Simulation summary

| compound | symmetry | system | functional | remark | result |
|---|---|---|---|---|---|
| TiO (titanium(II) oxide) | P6_3/mmc, hexagonal | - | LDA (VWN) | - | density of states within about 0.2 eV of the Fermi level 0.197 states/eV per atom; mean Fermi velocity 2.101 10⁵ m/s |
| Ag3Sn | Pm-3m | - | WC | - | density of states within about 0.2 eV of the Fermi level 0.295 states/eV per atom; mean Fermi velocity 11.71 10⁵ m/s |
| ZrRuN2 | P-6m2, hexagonal | in the unit cell of ZrTiN2 | PBEsol | - | density of states within about 0.2 eV of the Fermi level 0.712 states/eV per atom |
| NbMoN2 | P3m1 | at 12 GPa | PBEsol | - | density of states within about 0.2 eV of the Fermi level 0.616 states/eV per atom; mean Fermi velocity 3.043 10⁵ m/s |
| ordered Ti0.75Zr0.25Si | Pmmm, orthorhombic | - | PBE | - | density of states within about 0.2 eV of the Fermi level 0.569 states/eV per atom |
| Sr2SbH | P4/mmm, tetragonal | in the unit cell of Sr2SbF | PBEsol | doubtful | density of states within about 0.2 eV of the Fermi level 0.027 states/eV per atom |
| WSiC2 | P6_3mc, hexagonal | biaxially strained by -3% in the (0001) plane, cell otherwise fixed | PBEsol | - | density of states within about 0.2 eV of the Fermi level 0.446 states/eV per atom; energy relative to the unstrained cell 41.78 meV/atom; mean in-plane stress, positive in tension -19.07 GPa |
| CsKFe4As4 | Cmmm, orthorhombic | -0.75% [100] uniaxial strain | PBE | - | density of states within about 0.2 eV of the Fermi level 0.802 states/eV per atom; spin polarisation near the Fermi level -65.12 %; largest spin moment on one atom 0.940 μB; energy relative to the unstrained cell 0.317 meV/atom; uniaxial stress, positive in tension -0.579 GPa |